Calculations on a vanadium dopant on a Hf site in monoclinic HfO2 (charge +2, spin 1/2, about C1 symmetry, nucleus: Hf with 7 O at 2.02 to 2.21 Å, 2.19 Å from the atom with the most spin) with PBEsol on HSE06 geometries (remark: hardly checked against measurements for such a metal; a lower, rearranged state exists; the isotropic part lacks core polarization) yield an isotropic component of the ¹⁷⁷Hf hyperfine tensor of -12.7 MHz and a ¹⁷⁷Hf dipolar HFC A_dip (A∥ = A_iso + 2A_dip) of -0.53 MHz.